Computed values

Crystal; Space group; System; Functional; Result
monoclinic MgCu6O7; C2/m, No. 12; -; MACE-MPA-0 (machine-learned potential); volume 10 Å3/atom
monoclinic SnGe3Se4; C2/m, No. 12; -1% biaxial strain in the (001) plane; r²SCAN; calculated band-gap energy 0.0 eV